DFT results

When TcCu2CsI8 in No. 12 is calculated with r2SCAN+U+rVV10, the number of electrons in occupied 5p states per I atom is 5.3 and the normalized first moment of the occupied I 5p projected density of states about the VBM is -2.42 eV.
We ran r2SCAN+rVV10 on C12H8B2Br2O2 in P21/c and found that its number of electrons in occupied 2p states per C atom is 2.8, its normalized first moment of the occupied C 2p projected density of states about the VBM is -4.12 eV, its number of electrons in occupied 1s states per H atom is 0.6, its normalized first moment of the occupied H 1s projected density of states about the VBM is -5.65 eV, its number of electrons in occupied 2p states per B atom is 1.5 and its normalized first moment of the occupied B 2p projected density of states about the VBM is -4.11 eV.
When Sn2AuAs3 in No. 9 is calculated with r2SCAN+rVV10, the number of electrons in occupied 5d states per Au atom is 9.6, the mean energy of the filled gold 5d states measured from the Fermi level is -4.62 eV, the number of electrons in occupied 5s states per Sn atom is 1.4, the mean energy of the filled tin 5s states measured from the Fermi level is -8.33 eV, the number of electrons in occupied 5p states per Sn atom is 2.2 and the number of electrons in occupied 4s states per As atom is 1.7.
When Al2CuPt2NiTi2 in No. 115 is calculated with r2SCAN, the number of electrons in occupied 3d states per Ti atom is 2.9, the mean energy of the filled titanium 3d states measured from the Fermi level is -2.62 eV, the number of electrons in occupied 3d states per Ni atom is 8.9, the mean energy of the filled nickel 3d states measured from the Fermi level is -2.03 eV, the number of electrons in occupied 5d states per Pt atom is 8.9 and the mean energy of the filled platinum 5d states measured from the Fermi level is -4.60 eV.
We ran r2SCAN on K3InV2O8 in P-3m1 and found that its number of electrons in occupied 3d states per V atom is 3.0, its normalized first moment of the occupied V 3d projected density of states about the VBM is -2.76 eV, its number of electrons in occupied 2p states per O atom is 4.9 and its normalized first moment of the occupied O 2p projected density of states about the VBM is -1.71 eV.
We ran r2SCAN on Cu2NaKSe2 in No. 164 and found that its number of electrons in occupied 3p states per K atom is 6.0, its normalized first moment of the occupied K 3p projected density of states about the VBM is -14.99 eV, its number of electrons in occupied 3d states per Cu atom is 9.8, its normalized first moment of the occupied Cu 3d projected density of states about the VBM is -2.48 eV, its number of electrons in occupied 4p states per Se atom is 5.1 and its normalized first moment of the occupied Se 4p projected density of states about the VBM is -3.73 eV.
When CuFe4Zr5 in No. 123 is calculated with r2SCAN, the number of electrons in occupied 4d states per Zr atom is 3.2, the mean energy of the filled zirconium 4d states measured from the Fermi level is -2.08 eV, the number of electrons in occupied 3d states per Fe atom is 6.9, the mean energy of the filled iron 3d states measured from the Fermi level is -1.80 eV, the number of electrons in occupied 3d states per Cu atom is 9.6 and the mean energy of the filled copper 3d states measured from the Fermi level is -3.40 eV.
We ran r2SCAN on MnCuTlSe2 in No. 119 and found that its number of electrons in occupied 6s states per Tl atom is 1.9, its normalized first moment of the occupied Tl 6s projected density of states about the VBM is -5.18 eV, its number of electrons in occupied 6p states per Tl atom is 0.9, its number of electrons in occupied 3d states per Cu atom is 9.8, its normalized first moment of the occupied Cu 3d projected density of states about the VBM is -1.94 eV and its number of electrons in occupied 3d states per Mn atom is 5.4.
When Ca2Ga7Ge in P-4m2 is calculated with r2SCAN, the number of electrons in occupied 4s states per Ga atom is 1.1, the mean energy of the filled gallium 4s states measured from the Fermi level is -6.93 eV, the number of electrons in occupied 4p states per Ga atom is 2.3, the mean energy of the filled gallium 4p states measured from the Fermi level is -3.85 eV, the number of electrons in occupied 4s states per Ge atom is 1.4 and the mean energy of the filled germanium 4s states measured from the Fermi level is -8.37 eV.
When LaCe3Ti4O12 in Pm is calculated with r2SCAN+U, the number of electrons in occupied 4f states per Ce atom is 1.2, the normalized first moment of the occupied Ce 4f projected density of states about the VBM is -0.86 eV, the number of electrons in occupied 3d states per Ti atom is 2.1, the normalized first moment of the occupied Ti 3d projected density of states about the VBM is -3.88 eV, the number of electrons in occupied 2p states per O atom is 4.9 and the normalized first moment of the occupied O 2p projected density of states about the VBM is -5.09 eV.
When C16H30NiO6 in P-1 is calculated with r2SCAN+rVV10, the number of electrons in occupied 2p states per O atom is 4.7 and the normalized first moment of the occupied O 2p projected density of states about the VBM is -4.83 eV.
When Ho3Pt in Pnma is calculated with r2SCAN, the number of electrons in occupied 5d states per Ho atom is 2.1, the mean energy of the filled holmium 5d states measured from the Fermi level is -1.72 eV, the number of electrons in occupied 5d states per Pt atom is 8.9 and the mean energy of the filled platinum 5d states measured from the Fermi level is -3.94 eV.
When MoRu2Ge in No. 123 is calculated with r2SCAN, the number of electrons in occupied 4d states per Ru atom is 7.4, the mean energy of the filled ruthenium 4d states measured from the Fermi level is -2.88 eV, the number of electrons in occupied 4d states per Mo atom is 5.0, the mean energy of the filled molybdenum 4d states measured from the Fermi level is -2.67 eV, the number of electrons in occupied 4s states per Ge atom is 1.2 and the mean energy of the filled germanium 4s states measured from the Fermi level is -10.23 eV.
We ran r2SCAN on LaCa2SbN in No. 123 and found that its number of electrons in occupied 5d states per La atom is 2.2, its mean energy of the filled lanthanum 5d states measured from the Fermi level is -2.96 eV, its number of electrons in occupied 4f states per La atom is 0.2, its mean energy of the filled lanthanum 4f states measured from the Fermi level is -2.66 eV, its number of electrons in occupied 5s states per Sb atom is 1.6 and its mean energy of the filled antimony 5s states measured from the Fermi level is -10.11 eV.
We ran r2SCAN on Ag2RhMg in No. 123 and found that its number of electrons in occupied 4d states per Rh atom is 8.8, its mean energy of the filled rhodium 4d states measured from the Fermi level is -1.38 eV, its number of electrons in occupied 4d states per Ag atom is 9.8 and its mean energy of the filled silver 4d states measured from the Fermi level is -4.75 eV.
When Al6MgO10 in No. 8 is calculated with r2SCAN, the number of electrons in occupied 3p states per Al atom is 0.7, the normalized first moment of the occupied Al 3p projected density of states about the VBM is -4.52 eV, the number of electrons in occupied 2p states per O atom is 5.2 and the normalized first moment of the occupied O 2p projected density of states about the VBM is -3.44 eV.